cadmium telluride (Pnma, No. 62), (001)-oriented surface, 7.7 Å thick by LDA (remark: doubtful: the cells may differ in a second way, such as a distortion that only some of them made, so their differences needn't come from the stated change) → computed band gap 1.44 eV [measured: bulk CdTe (zinc blende, F-43m): band gap 1.5 eV]
SrLa2P (R3m), (11-20) surface, 6.1 Å film by HISS → computed band gap 0.00 eV
YAg8 (I4/mmm), (110) surface, 6.2 Å film by PBEsol → computed band gap 0.00 eV
ceria (CeO2) (Fm-3m, No. 225), (111)-oriented surface, 15.6 Å thick by r²SCAN+SOC → computed band gap 2.07 eV [measured: bulk CeO2 (Fm-3m): band gap 3.2 eV (bulk)]